Computed values

harmonic transition-state theory on r2SCAN+rVV10//rev-vdW-DF2 predicts that the TiSi2(131) surface step SiH2Cl(ad) → SiH2(ad) + Cl(ad) (Strukturbericht C54, Si/Ti-terminated, cell edges a < b < c) (remark: the same calculation in rev-vdW-DF2 missed its lab check on barriers) has a lg(k_fwd/s⁻¹) at 200 °C of 10.0, a lg(k_fwd/s⁻¹) at 300 °C of 10.6, a lg(k_fwd/s⁻¹) at 400 °C of 10.9 and a log10(k_rev/s⁻¹) at 300 °C, per site at unit coverages of 1.8.
harmonic transition-state theory on r2SCAN+rVV10//rev-vdW-DF2 predicts that the surface reaction Al(CH3CH(CH2)CH3)2F(ads) → Al(CH3CH(CH2)CH3)2(ads) + F(ads) on Al3Ta(110) with Al termination (remark: the same calculation in rev-vdW-DF2 missed its lab check on barriers) has a lg(k_fwd/s⁻¹) at 200 °C of 5.2, a lg(k_fwd/s⁻¹) at 300 °C of 6.7, a lg(k_fwd/s⁻¹) at 400 °C of 7.7, a log10(k_rev/s⁻¹) at 300 °C, per site at unit coverages of 12.8 and a base-10 logarithm of the reactive sticking coefficient at 300 °C of 0.0.
harmonic transition-state theory on RPBE//rev-vdW-DF2 gives the reaction Rh(acac)(cod)* → Rh(cyclo[CH2CH2CHCHCH2CHCHCH])(acac)* + H* on Rh(111) precovered with 10.2 Si per nm² (1.57 nm² cell, acac: acetylacetonate, cod: 1,5-cyclooctadiene) (remark: a bond is so stretched that an adsorbate may be little more than its pieces; an adsorbed state may be short-lived; the barrier may be far too high, as the path may not begin at the reactant's lowest pose; the surface itself rearranges; only an estimate, as no saddle converged; may be too fast, as any rise to the separated fragments isn't counted) a lg(k_fwd/s⁻¹) at 200 °C of -1.0, a lg(k_fwd/s⁻¹) at 300 °C of 1.5 and a lg(k_fwd/s⁻¹) at 400 °C of 3.2.
harmonic transition-state theory on RPBE//rev-vdW-DF2 predicts that dissociation of adsorbed CH3F into adsorbed CH3 and an adsorbed F atom on Si-terminated MnP-type RhSi(011) (axes b < a < c) (remark: a structure isn't fully relaxed) has a lg(k_fwd/s⁻¹) at 200 °C of 7.0, a lg(k_fwd/s⁻¹) at 300 °C of 8.0, a lg(k_fwd/s⁻¹) at 400 °C of 8.7, a log10(k_rev/s⁻¹) at 300 °C, per site at unit coverages of -14.1 and a base-10 logarithm of the reactive sticking coefficient at 300 °C of -7.6.
harmonic transition-state theory on rev-vdW-DF2 predicts that the reaction Ru(C2H5)Cp(CO)2* → Ru(cyclo[CCHCHCHCH])(C2H5)(CO)2* + H* on Ru(0001) (remark: this method missed its lab check on barriers) has a lg(k_fwd/s⁻¹) at 200 °C of 12.5, a lg(k_fwd/s⁻¹) at 300 °C of 12.6, a lg(k_fwd/s⁻¹) at 400 °C of 12.7 and a base-10 logarithm of the reactive sticking coefficient at 300 °C of 0.0.
harmonic transition-state theory on r2SCAN+rVV10//rev-vdW-DF2 predicts that HCl* dissociation into Cl* and H* on O-covered Ir(111) (5.8 O atoms nm⁻²) (1.03 nm² cell) (remark: the same calculation in rev-vdW-DF2 missed its lab check on clean surfaces' barriers; an adsorbed state may be short-lived) has a lg(k_fwd/s⁻¹) at 200 °C of 11.1, a lg(k_fwd/s⁻¹) at 300 °C of 11.4 and a lg(k_fwd/s⁻¹) at 400 °C of 11.5.
harmonic transition-state theory on rev-vdW-DF2 predicts that Cl atom transfer from adsorbed SiHCl2 to the Si-terminated Mo3Si(110) surface, leaving SiHCl* (remark: this method missed its lab check on barriers) has a lg(k_fwd/s⁻¹) at 200 °C of 10.6, a lg(k_fwd/s⁻¹) at 300 °C of 10.9, a lg(k_fwd/s⁻¹) at 400 °C of 11.2 and a log10(k_rev/s⁻¹) at 300 °C, per site at unit coverages of 10.5.
harmonic transition-state theory on r2SCAN+rVV10//rev-vdW-DF2 predicts that the step CpTiCl3 + AlH(CH3)2 -> CpTiCl2 + AlH(CH3)2Cl (all species adsorbed) on Al-terminated gamma-TiAl(110) (remark: the same calculation in rev-vdW-DF2 missed its lab check on barriers; the energy of spin polarization is rev-vdW-DF2's; DFT didn't follow the whole path; the slab's lower magnetic state isn't used) has a log₁₀(k1/s⁻¹), forward step, per site with θ = 1 for each adsorbed reactant, T = 200 °C of 7.2, a log₁₀(k1/s⁻¹), forward step, per site with θ = 1 for each adsorbed reactant, T = 300 °C of 7.9 and a log₁₀(k1/s⁻¹), forward step, per site with θ = 1 for each adsorbed reactant, T = 400 °C of 8.4.
harmonic transition-state theory on optB88-vdW//rev-vdW-DF2 gives TiI4(a) → TiI3(a) + I(a) on TiN(100)-N/Ti (remark: the same calculation in rev-vdW-DF2 missed its lab check on barriers; an adsorbed state has a lower form, perhaps behind a barrier; DFT didn't follow the whole path) a lg(k_fwd/s⁻¹) at 200 °C of 11.6, a lg(k_fwd/s⁻¹) at 300 °C of 11.7 and a lg(k_fwd/s⁻¹) at 400 °C of 11.7.
harmonic transition-state theory on r2SCAN+rVV10//rev-vdW-DF2 gives *SiHF → *SiF + *H over Mo(111) (remark: the same calculation in rev-vdW-DF2 missed its lab check on barriers) a lg(k_fwd/s⁻¹) at 200 °C of 12.0, a lg(k_fwd/s⁻¹) at 300 °C of 12.2, a lg(k_fwd/s⁻¹) at 400 °C of 12.4 and a log10(k_rev/s⁻¹) at 300 °C, per site at unit coverages of 8.6.
harmonic transition-state theory on rev-vdW-DF2 gives the surface reaction Hf(NH)Br2(ads) → Hf(HBr)NBr(ads) on HfN(100) with Hf/N termination (remark: this method missed its lab check on barriers; the program warned about an electronic state; probably too high; only an estimate, as no saddle converged) a lg(k_fwd/s⁻¹) at 200 °C of -19.4, a lg(k_fwd/s⁻¹) at 300 °C of -13.5, a lg(k_fwd/s⁻¹) at 400 °C of -9.4 and a 300 °C reverse rate constant, log10(k/s⁻¹) of 10.8.
harmonic transition-state theory on rev-vdW-DF2 gives the reaction Al(CH3CH(CH2)CH3)3I* + TiI3* → Al(CH3CH(CH2)CH3)2I* + Ti(CH3CH(CH2)CH3)I3* on Al-terminated Al3Ti(110) (remark: this method missed its lab check on barriers; only an estimate, as no saddle converged) a log₁₀(k1/s⁻¹), forward step, per site with θ = 1 for each adsorbed reactant, T = 200 °C of -0.7, a log₁₀(k1/s⁻¹), forward step, per site with θ = 1 for each adsorbed reactant, T = 300 °C of 1.4, a log₁₀(k1/s⁻¹), forward step, per site with θ = 1 for each adsorbed reactant, T = 400 °C of 2.8 and a log10(k_rev/s⁻¹) at 300 °C, per site at unit coverages of 0.4.
harmonic transition-state theory on r2SCAN+rVV10//rev-vdW-DF2 predicts that SiBr3* → SiBr2* + Br* on the Si-terminated tetragonal MoSi2(112) surface (remark: the same calculation in rev-vdW-DF2 missed its lab check on barriers; the saddle has no imaginary mode on a rigid slab; the saddle is mainly another motion than the bond's breaking) has a lg(k_fwd/s⁻¹) at 200 °C of 10.4, a lg(k_fwd/s⁻¹) at 300 °C of 10.7, a lg(k_fwd/s⁻¹) at 400 °C of 10.9 and a log10(k_rev/s⁻¹) at 300 °C, per site at unit coverages of 6.4.
harmonic transition-state theory on RPBE//rev-vdW-DF2 predicts that the elementary step CH3CH(CH3)NC(CH3)N* + * → CH3CH(CH3)NCCH3* + N* on θ-CuAl2(001) with Al termination has a lg(k_fwd/s⁻¹) at 200 °C of 1.2, a lg(k_fwd/s⁻¹) at 300 °C of 3.1, a lg(k_fwd/s⁻¹) at 400 °C of 4.5 and a log10(k_rev/s⁻¹) at 300 °C, per site at unit coverages of 4.8.
harmonic transition-state theory on r2SCAN+rVV10//rev-vdW-DF2 predicts that the reaction H2O* + Cl* → HCl* + OH* on Al-terminated RuAl(100) (remark: the same calculation in rev-vdW-DF2 missed its lab check on barriers; a lower minimum lies just before the saddle) has a log₁₀(k1/s⁻¹), forward step, per site with θ = 1 for each adsorbed reactant, T = 200 °C of 3.2, a log₁₀(k1/s⁻¹), forward step, per site with θ = 1 for each adsorbed reactant, T = 300 °C of 5.0 and a log₁₀(k1/s⁻¹), forward step, per site with θ = 1 for each adsorbed reactant, T = 400 °C of 6.2.
harmonic transition-state theory on optB88-vdW//rev-vdW-DF2 gives the reaction CH* + O* → OH* + C* on Cu(111) (remark: the same calculation in rev-vdW-DF2 missed its lab check on barriers) a log₁₀(k1/s⁻¹), forward step, per site with θ = 1 for each adsorbed reactant, T = 200 °C of -4.2, a log₁₀(k1/s⁻¹), forward step, per site with θ = 1 for each adsorbed reactant, T = 300 °C of -1.2, a log₁₀(k1/s⁻¹), forward step, per site with θ = 1 for each adsorbed reactant, T = 400 °C of 1.0 and a log10(k_rev/s⁻¹) at 300 °C, per site at unit coverages of 5.0.
harmonic transition-state theory on r2SCAN+rVV10//rev-vdW-DF2 predicts that the elementary step CH2C(O)NC* + * → CH2CO* + CN* on Ni(111) (remark: the same calculation in rev-vdW-DF2 missed its lab check on barriers) has a lg(k_fwd/s⁻¹) at 200 °C of 7.5, a lg(k_fwd/s⁻¹) at 300 °C of 8.7, a lg(k_fwd/s⁻¹) at 400 °C of 9.5 and a log10(k_rev/s⁻¹) at 300 °C, per site at unit coverages of 5.2.
harmonic transition-state theory on optB88-vdW//rev-vdW-DF2 predicts that the reaction IrCl(CO)3* + Al* → Ir(CO)3* + AlCl* on Al/Ir-terminated IrAl(110) (remark: the same calculation in rev-vdW-DF2 missed its lab check on barriers; only an estimate, as no saddle converged) has a log₁₀(k1/s⁻¹), forward step, per site with θ = 1 for each adsorbed reactant, T = 200 °C of 13.0, a log₁₀(k1/s⁻¹), forward step, per site with θ = 1 for each adsorbed reactant, T = 300 °C of 13.1, a log₁₀(k1/s⁻¹), forward step, per site with θ = 1 for each adsorbed reactant, T = 400 °C of 13.1 and a log10(k_rev/s⁻¹) at 300 °C, per site at unit coverages of -2.9.
harmonic transition-state theory on optB88-vdW//rev-vdW-DF2 predicts that the reaction Ta(HN(CH3)2)(N(CH3)2)N* → Ta(N(CH3)2)N* + HN(CH3)2* on N-terminated ε-TaN(10-11) (remark: the same calculation in rev-vdW-DF2 missed its lab check on barriers) has a lg(k_fwd/s⁻¹) at 200 °C of 1.1, a lg(k_fwd/s⁻¹) at 300 °C of 3.5, a lg(k_fwd/s⁻¹) at 400 °C of 5.1 and a log10(k_rev/s⁻¹) at 300 °C, per site at unit coverages of 1.7.
harmonic transition-state theory on RPBE//rev-vdW-DF2 predicts that the elementary step Co(CH2CHCH2)(CO)3* + * → Co(CH2CHCH2)(CO)2* + CO* on Si-terminated CoSi2(111) (remark: an adsorbed state has a lower form, perhaps behind a barrier; the reactant is unbound in this method, so this means little) has a lg(k_fwd/s⁻¹) at 200 °C of 2.3, a lg(k_fwd/s⁻¹) at 300 °C of 3.8 and a lg(k_fwd/s⁻¹) at 400 °C of 4.9.
harmonic transition-state theory on rev-vdW-DF2 predicts that SiClI(a) → SiI(a) + Cl(a) on CoSi(100)-Co/Si (remark: this method missed its lab check on barriers) has a lg(k_fwd/s⁻¹) at 200 °C of 9.7, a lg(k_fwd/s⁻¹) at 300 °C of 10.2, a lg(k_fwd/s⁻¹) at 400 °C of 10.5 and a log10(k_rev/s⁻¹) at 300 °C, per site at unit coverages of 9.6.
harmonic transition-state theory on r2SCAN+rVV10//rev-vdW-DF2 predicts that *WBr2 → *WBr + *Br over W(110) (remark: the same calculation in rev-vdW-DF2 missed its lab check on barriers) has a lg(k_fwd/s⁻¹) at 200 °C of 8.1, a lg(k_fwd/s⁻¹) at 300 °C of 8.9, a lg(k_fwd/s⁻¹) at 400 °C of 9.5 and a log10(k_rev/s⁻¹) at 300 °C, per site at unit coverages of 7.9.